GAM run on Ga4Al3N7 (gallium aluminum nitride) (Cm), B atom occupying a Ga lattice site (B_Ga) (site 4 of 4), substitution level 1/8 (remark: doubtful: it includes the strain energy of another functional's geometry) finished: ΔE_sub = 0.73 eV